DFT results

Bi6FeNb3O18 (No. 1) was studied in HSE06, where its theoretical direct band gap equals 3.69 eV and its theoretical Eg^SOC equals 3.53 eV. KCuFeCl5 (C2/c) was studied in HSE06, where its theoretical direct band gap equals 0.94 eV. Within HSE06, PuO2(OH)2 (C2/m) is found to have a theoretical direct band gap of 3.15 eV. C16H14BrNO2 (P21) was studied in HSE06, where its theoretical direct band gap equals 4.73 eV and its theoretical Eg^SOC equals 4.67 eV. LiReBr6 (No. 12) was studied in HSE06, where its theoretical direct band gap equals 0.11 eV. Cs2Ag2PdBr6 (No. 12) was studied in r2SCAN+rVV10, where its theoretical direct band gap equals 1.63 eV. Within r2SCAN+rVV10, ScH2Br3 (No. 194) is found to have a theoretical direct band gap of 2.14 eV. Within r2SCAN+U, Ba2CuMgFe2F14 (No. 15) is found to have a theoretical direct band gap of 1.72 eV. Within HSE06, In2UI4Cl2 (No. 12) is found to have a theoretical direct band gap of 2.43 eV. SrZnNi(PO4)2 (P-1) was studied in HSE06, where its theoretical direct band gap equals 5.48 eV. BaSrTiO4 (No. 107) was studied in HSE06, where its theoretical direct band gap equals 3.59 eV and its theoretical Eg^SOC equals 3.42 eV. CeTiF7 (No. 4) was studied in HSE06, where its theoretical direct band gap equals 2.57 eV.